formula; space group; case; functional; remark; result; experiment
monoclinic Sn2Pd3Au2 (100); #12; 9.0 Å slab; HSE; doubtful: it includes the strain energy of another functional's geometry; surface energy σ 1.16 J/m2; -
orthorhombic AlGa2As3; #22; -; SevenNet-0 (machine-learned potential); -; mean atomic volume 19.2 Å³ per atom; -
monoclinic TaHf4Se10; #12; -; HISS; -; D(E) averaged from about 0.4 eV below to about 0.4 eV above EF 0.204 states/eV per atom; -
orthorhombic magnesium orthogermanate (010); #55; 4.5 Å slab; rigid-ion Morse (force field); -; surface energy σ 1.66 J/m2; -
tetragonal Nb2HfN (100); #129; 8.1 Å slab; HSE; -; D(E) averaged from about 0.2 eV below to about 0.2 eV above EF 0.495 states/eV per atom; -
tetragonal AgPt9Fe2; #123; -; PBEsol+DMFT; -; "largest lasting magnetic moment of any d shell in the paramagnetic regime 2.895 μB; largest instantaneous d-shell moment m_inst 3.041 μB"; -
tetragonal In2AuBaGe; #107; Cd incorporated on the In sublattice (Cd_In), on 1 of 10 sublattice sites; mBEEF; doubtful: it includes the strain energy of another functional's geometry; ΔE_sub 0.23 eV; -
monoclinic ZnPt4Ir2La2; #12; -; r²SCAN; -; ΔHf -0.72 eV per atom; -
Pd2YSi2; -; thin (100)-oriented layer, thickness ~8 Å, Au replacing the outermost Pd atoms; r²SCAN; -; WF 4.44 eV; -
tetragonal AgAuPdY (100); #119; 6.2 Å slab; r²SCAN; -; D(E) averaged from about 0.2 eV below to about 0.2 eV above EF 0.719 states/eV per atom; -
tetragonal Bi2Hf; #129; -; HSE12s+SOC; -; mean atomic volume 26.8 Å³ per atom; -
tetragonal Cu2NiPt; #119; neutral missing Pt atom (v_Pt), 32-site supercell, all Δμ = 0 relative to the elemental phases; MACE-MPA-0 (machine-learned potential); -; ΔEf 1.67 eV; -
monoclinic CuAgBaSeS; #12; -; r²SCAN; -; directionally averaged hole effective mass (harmonic mean) 0.659 m_e; -
tetragonal MoTa5 (110); #123; 6.9 Å slab; GGA-PBEsol; -; WF 4.78 eV; -
hexagonal magnesium diboride; -; -; SevenNet-l3i5 (machine-learned potential); -; ΔHf -0.13 eV per atom; formation enthalpy = -13.3 kcal/mol (298 K)
Cs2MoF6; P-3m1; neutral H interstitial, 27-atom cell; r²SCAN; -; "net magnetic moment of the simulation cell (spin only) 7 μB; max. atomic spin moment ms 1.556 μB"; -
triclinic InHS; #2; As incorporated on the S sublattice (As_S), on 1 of 8 sublattice sites; DFT-LDA; doubtful: it includes the strain energy of another functional's geometry; ΔE_sub 2.13 eV; -
cubic Rh6Mn2B (111); #225; 4.5 Å slab; r²SCAN; -; "average nearest-neighbor distance ⟨dNN⟩ 2.176 angstrom; film thickness t from the outermost nuclear positions 2.245 angstrom; minimum nearest-neighbour distance 2.025 angstrom"; -
rhombohedral SnPbTe2; #160; -; vdW-DF2; doubtful: it includes the strain energy of another functional's geometry; ΔHf -0.28 eV per atom; -
rhombohedral Al4Co2Rh (11-20); #166; 10.2 Å slab; HSE12; doubtful: it includes the strain energy of another functional's geometry; surface energy σ 1.97 J/m2; -
cubic Ni7Si; #225; neutral C in an interstitial position (C_i), supercell size: 32 atoms; r²SCAN; -; largest displacement of a host atom 0.223 angstrom; -
trigonal Bi2SSeCl2; #156; -; HSE06+D3; -; "a 4.062 angstrom; lattice constant c 12.45 angstrom"; -
tetragonal Cu2YLaO2Te2; #99; -; GW (G0W0@HSE06); -; "computed largest spacing between adjacent energy levels near the Fermi level 2.104 eV; computed energy of the lowest unoccupied state relative to the highest occupied state 2.104 eV"; -
orthorhombic VAu2BaSe4; #23; -; GGA-PBEsol; -; ΔHf -0.69 eV per atom; -
tetragonal Mn2Sr2OSe2F2; #139; S incorporated on the Se sublattice (S_Se), on 1 of 8 sublattice sites; GGA-PBEsol; -; "net magnetic moment of the simulation cell (spin only) 0.000 μB; max. atomic spin moment ms 3.817 μB"; -
phenacite-type germanium nitride; -; Ta incorporated on the Ge sublattice (Ta_Ge), on 1 of 12 sublattice sites; r²SCAN; -; "computed largest spacing between adjacent energy levels near the Fermi level 2.546 eV; computed energy of the lowest unoccupied state relative to the highest occupied state 0.000 eV"; -
Ti2Nb2CN3; P4mm; (110) surface, 4.3 Å film; GGA-PBEsol; -; D(E) averaged from about 0.2 eV below to about 0.2 eV above EF 0.609 states/eV per atom; -
monoclinic BaCF; #12; -; PET-MAD-S 1.6 (machine-learned potential); -; mean atomic volume 21.5 Å³ per atom; -
W7Mo5; Cmmm; neutral W-on-Mo antisite (site 2 of 3), 24-atom cell; r²SCAN; -; D(E) averaged from about 0.4 eV below to about 0.4 eV above EF 0.504 states/eV per atom; -
Ga8P5Sb3; Pm; neutral Ga vacancy (site 5 of 8), 32-atom cell, from the pure elements; r2SCAN+rVV10+SOC; doubtful: it includes the strain energy of another functional's geometry; ΔEf 3.42 eV; -
tetragonal Al2AgNaSe4; #82; -; MACE-MPA-0+D3(BJ) (machine-learned potential); -; mean atomic volume 24.9 Å³ per atom; -
trigonal Sn2In3RhSr3; #157; neutral missing Sr atom (v_Sr), supercell size: 27 atoms; HSE; doubtful: the average over energy may be far from the value at the Fermi level itself, and can even change the other way; D(E) averaged from about 0.4 eV below to about 0.4 eV above EF 0.470 states/eV per atom; -